Task: estimate the DFT (PBEsol) result for Y3Sc7 [C2/m].
Answer: ΔE_f 0.06 eV atom⁻¹

Q: What does PET-MAD-S 1.6 (machine-learned potential) give for NbPd [C2/m]?
A: The ΔE_f is -0.27 eV atom⁻¹.

Task: estimate the DFT (r2SCAN) result for FePd2O6 [P-31m] (remark: doubtful: it includes the strain energy of another functional's geometry).
Answer: ΔE_f -0.66 eV atom⁻¹

Q: What does optPBE-vdW give for GdRhSi [Pnma] (remark: doubtful: it includes the strain energy of another functional's geometry)?
A: The ΔE_f is -0.96 eV atom⁻¹.

Q: What does rev-vdW-DF2 give for Hf2TiS4Se2 [Cm]?
A: The ΔE_f is -1.50 eV atom⁻¹.

Q: What does optPBE-vdW give for Fe4Si3Ge5 [C2]?
A: The ΔE_f is -0.04 eV atom⁻¹.

Q: What does DFT (r2SCAN) give for YAu5 [F-43m]?
A: The ΔE_f is -0.48 eV atom⁻¹.

Q: What does DFT (PBEsol) give for Fe3Al4 [C2/m]?
A: The ΔE_f is -0.33 eV atom⁻¹.

Task: estimate the DFT (r2SCAN) result for Mn2Fe5Co [I4mm] (remark: doubtful).
Answer: ΔE_f 0.05 eV atom⁻¹

Task: estimate the hybrid DFT (HSE06) result for PtIn2 [I4/mcm] (remark: doubtful: it includes the strain energy of another functional's geometry).
Answer: ΔE_f -0.53 eV atom⁻¹

Q: What does PET-OMat-S (machine-learned potential) give for Nb6Mo5Co [Immm]?
A: The ΔE_f is -0.08 eV atom⁻¹.

Task: estimate the r2SCAN+D3(BJ) result for TiSn3S5Se3 [Pm].
Answer: ΔE_f -0.73 eV atom⁻¹

Q: What does DFT (PBEsol) give for LiZrCuAu3 [R3m]?
A: The ΔE_f is -0.25 eV atom⁻¹.

Q: What does DFT (LDA) give for Cs4Au2AsP [Amm2]?
A: The ΔE_f is -0.53 eV atom⁻¹.

Task: estimate the DFT (PBEsol) result for Zr4Sn4Fe2CoNi [P4].
Answer: ΔE_f -0.44 eV atom⁻¹

Task: estimate the hybrid DFT (HSE06) result for Sc4AsTe4 [C2/m] (remark: doubtful: it includes the strain energy of another functional's geometry).
Answer: ΔE_f -1.49 eV atom⁻¹

Q: What does r2SCAN-L give for Pd4AlGaS6 [P1] (remark: doubtful: it includes the strain energy of another functional's geometry)?
A: The ΔE_f is -0.57 eV atom⁻¹.

Q: What does DFT (PBEsol) give for Ta2RuCo3Ni2 [Cmmm]?
A: The ΔE_f is -0.29 eV atom⁻¹.

Q: What does PET-OMat-S (machine-learned potential) give for SrNiPb3 [I4mm]?
A: The ΔE_f is -0.22 eV atom⁻¹.

Task: estimate the DFT (LDA) result for LaPt2Zn2 [I4/mmm] (remark: doubtful: it includes the strain energy of another functional's geometry).
Answer: ΔE_f -0.75 eV atom⁻¹

Task: estimate the SOGGA result for NiAu4Sn10 [R-3m] (remark: doubtful: it includes the strain energy of another functional's geometry).
Answer: ΔE_f -0.18 eV atom⁻¹

Task: estimate the DFT (PBEsol) result for Mo2W2Cr9 [R3m].
Answer: ΔE_f 0.09 eV atom⁻¹

Task: estimate the rVV10 result for an isolated sheet of Sn2PtS4Se2 [Cm] (1L).
Answer: ΔE_f -0.34 eV atom⁻¹

Q: What does DFT (LDA) give for Sc4SiGeO10 [I-4m2] (remark: doubtful: it includes the strain energy of another functional's geometry)?
A: The ΔE_f is -3.34 eV atom⁻¹.